[DFT-PBEsol] CoPdTi₆ [I4/mmm, no. 139]: electronic DOS in a window of about ±0.2 eV centered on the Fermi energy = 1.180 states/eV per atom, VRH shear modulus G = 59.90 GPa, modulus of elasticity (Hill average) = 157.8 GPa, c11 = 218.2 GPa, c12 = 108.6 GPa, c13 = 115.8 GPa
[WC] Pt7Cu [Fm-3m], at 5 GPa: electronic DOS in a window of about ±0.2 eV centered on the Fermi energy = 1.176 states/eV per atom
[TASK] Fe₂Pb [P3̄m1, no. 164]: electronic DOS in a window of about ±0.2 eV centered on the Fermi energy = 0.804 states/eV per atom, spin polarization near the Fermi level = -67.05 %, maximum atom-resolved spin moment = 3.027 μB
[r²SCAN+rVV10] Co₂W [C2/m, no. 12]: electronic DOS in a window of about ±0.2 eV centered on the Fermi energy = 1.001 states/eV per atom
[DFT-PBEsol] CoCrMn₂ [Fm3̄m, no. 225], (110) plane strained biaxially by +0.8% (remark: doubtful): electronic DOS in a window of about ±0.2 eV centered on the Fermi energy = 0.365 states/eV per atom, mean Fermi speed = 3.276 10⁵ m/s, spin polarization near the Fermi level = 25.20 %, maximum atom-resolved spin moment = 2.400 μB, E_MCA (positive: easy axis, negative: easy plane) = -0.003 meV atom⁻¹, magnetocrystalline anisotropy energy per unit volume (positive values favor an easy axis) = -0.038 MJ/m³
[DFT-PBEsol] Al₆MoNb [P4/mmm, no. 123], [001] axis strained uniaxially by -3%: electronic DOS in a window of about ±0.2 eV centered on the Fermi energy = 0.505 states/eV per atom, elastic strain energy = 10.75 meV atom⁻¹, applied uniaxial stress (σ > 0 for tension) = -7.595 GPa
[DFT-PBEsol] Au₄Ca₃Sc [P4/mmm, no. 123]: electronic DOS in a window of about ±0.2 eV centered on the Fermi energy = 0.700 states/eV per atom
[HISS+SOC] AlGa₂LuNi₄ [R3̄m, no. 166], (101̄0) plane strained biaxially by -1%: electronic DOS in a window of about ±0.2 eV centered on the Fermi energy = 0.345 states/eV per atom
[DFT-r2SCAN] Hf2CAs [P63/mmc]: electronic DOS in a window of about ±0.2 eV centered on the Fermi energy = 0.425 states/eV per atom, VRH shear modulus G = 119.6 GPa, modulus of elasticity (Hill average) = 293.9 GPa, c11 = 298.6 GPa, c12 = 94.17 GPa, c13 = 126.5 GPa
[DFT-r2SCAN] CoFeHfIn [F4̄3m, no. 216], keeping the TiFeCoIn lattice (remark: doubtful): electronic DOS in a window of about ±0.2 eV centered on the Fermi energy = 0.157 states/eV per atom, mean Fermi speed = 2.454 10⁵ m/s, maximum atom-resolved spin moment = 0.535 μB
[HSE12s] AuIn₂Sb [Amm2, no. 38]: electronic DOS in a window of about ±0.2 eV centered on the Fermi energy = 0.297 states/eV per atom, mean Fermi speed = 9.753 10⁵ m/s
[DFT-HSE06] Al₄AsN₂Sb [P4̄m2, no. 115]: electronic DOS in a window of about ±0.2 eV centered on the Fermi energy = 0.160 states/eV per atom
[DFT-r2SCAN] Sc2FeIr [P4/mmm]: electronic DOS in a window of about ±0.2 eV centered on the Fermi energy = 0.818 states/eV per atom, mean Fermi speed = 3.560 10⁵ m/s, spin polarization near the Fermi level = -55.01 %, maximum atom-resolved spin moment = 2.618 μB
[DFT-HSE06] Rh3Tl4 [R-3m]: electronic DOS in a window of about ±0.2 eV centered on the Fermi energy = 0.573 states/eV per atom
[rSCAN] CrCuV₂ [P4/mmm, no. 123]: electronic DOS in a window of about ±0.2 eV centered on the Fermi energy = 0.933 states/eV per atom, mean Fermi speed = 2.561 10⁵ m/s
[SG4] Ag₂BaPd [Cmcm, no. 63], (100) plane strained biaxially by +1.6%, remaining dimensions unchanged: electronic DOS in a window of about ±0.2 eV centered on the Fermi energy = 0.381 states/eV per atom, elastic strain energy = 2.424 meV atom⁻¹, average in-plane normal stress (+ tensile, − compressive) = 1.188 GPa
[DFT-r2SCAN] MgGe12, sheet: electronic DOS in a window of about ±0.2 eV centered on the Fermi energy = 0.394 states/eV per atom
[DFT (LDA)] Ge₃IrLa [I4mm, no. 107]: electronic DOS in a window of about ±0.2 eV centered on the Fermi energy = 0.314 states/eV per atom
[DFT-r2SCAN] V2GaC [P63/mmc], +0.5% uniaxial strain along [1-100]: electronic DOS in a window of about ±0.2 eV centered on the Fermi energy = 0.564 states/eV per atom, elastic strain energy = 0.271 meV atom⁻¹, applied uniaxial stress (σ > 0 for tension) = 1.475 GPa
[DFT-r2SCAN] Al₃HfPd₄ [R3̄m, no. 166], (0001) plane strained biaxially by -3%, remaining dimensions unchanged: electronic DOS in a window of about ±0.2 eV centered on the Fermi energy = 0.454 states/eV per atom, elastic strain energy = 35.38 meV atom⁻¹, average in-plane normal stress (+ tensile, − compressive) = -13.35 GPa
[WC] CGe₂Si₂ [Imm2, no. 44], (100) plane strained biaxially by -3.6%: electronic DOS in a window of about ±0.2 eV centered on the Fermi energy = 0.081 states/eV per atom
[DFT-PBEsol] AgAuIn₄La₂ [Amm2, no. 38]: electronic DOS in a window of about ±0.2 eV centered on the Fermi energy = 0.451 states/eV per atom, VRH shear modulus G = 33.54 GPa, modulus of elasticity (Hill average) = 87.46 GPa, Poisson's ratio (Hill) = 0.304, isotropic aggregate VP = 3.636 km/s, polycrystalline transverse sound velocity = 1.931 km/s
[DFT-PBEsol] CuMo [Pmma, no. 51]: electronic DOS in a window of about ±0.2 eV centered on the Fermi energy = 0.738 states/eV per atom, mean Fermi speed = 3.776 10⁵ m/s
[vdW-DF-cx] BiLaS [P4/nmm, no. 129], (001) plane strained biaxially by -1.6% (remark: doubtful: the k-mesh, or the interpolation on it, may be too coarse): electronic DOS in a window of about ±0.2 eV centered on the Fermi energy = 0.106 states/eV per atom
[optB86b-vdW] AsBi₂Te [R3̄m, no. 166] (remark: doubtful): electronic DOS in a window of about ±0.2 eV centered on the Fermi energy = 0.634 states/eV per atom, mean Fermi speed = 8.900 10⁵ m/s
[DFT-r2SCAN] Zr2Pt3 [I4/mmm]: electronic DOS in a window of about ±0.2 eV centered on the Fermi energy = 0.477 states/eV per atom
[r²SCAN-L] Ba2Pt3CuSn4 [P-4m2], +3% uniaxial strain along [001]: electronic DOS in a window of about ±0.2 eV centered on the Fermi energy = 0.525 states/eV per atom
[DFT-r2SCAN] CNTi₂ [C2/m, no. 12], [100] axis strained uniaxially by +1.5%: electronic DOS in a window of about ±0.2 eV centered on the Fermi energy = 0.317 states/eV per atom, elastic strain energy = 3.251 meV atom⁻¹, applied uniaxial stress (σ > 0 for tension) = 7.274 GPa
[DFT-HSE06] Cd₂S₂SeSn [I4mm, no. 107]: electronic DOS in a window of about ±0.2 eV centered on the Fermi energy = 0.080 states/eV per atom
[AM05] WY₂ [I4/mmm, no. 139], external pressure of 8 GPa: electronic DOS in a window of about ±0.2 eV centered on the Fermi energy = 1.215 states/eV per atom, mean Fermi speed = 3.454 10⁵ m/s
[rSCAN] CoNi2Si2 [I4/mmm]: electronic DOS in a window of about ±0.2 eV centered on the Fermi energy = 0.439 states/eV per atom, spin polarization near the Fermi level = -10.46 %, maximum atom-resolved spin moment = 1.939 μB
[DFT-PBEsol] Ba2IrCuAl4 [Amm2]: electronic DOS in a window of about ±0.2 eV centered on the Fermi energy = 0.578 states/eV per atom